1. monoclinic ScHf₆N (#15), isolated Ca solute atom: DFT (r2SCAN) heat of solution of Ca 1.54 eV, heat of solution of Ca at saturation 1.54 eV, change of volume by one atom of Ca 5.9 Å³
2. monoclinic HfTa₅C₅ (#12), isolated Ca solute atom: DFT (r2SCAN) heat of solution of Ca 1.02 eV, heat of solution of Ca at saturation 1.02 eV, change of volume by one atom of Ca 7.4 Å³
3. orthorhombic HfTi₂N₄ (#63), isolated Ca solute atom: DFT (r2SCAN) heat of solution of Ca -0.31 eV, heat of solution of Ca at saturation 2.73 eV, change of volume by one atom of Ca 4.5 Å³
4. Ti5Si4 (Pnma), dilute Ca solute: DFT (r2SCAN) heat of solution of Ca 0.78 eV, heat of solution of Ca at saturation 1.35 eV, change of volume by one atom of Ca 12.9 Å³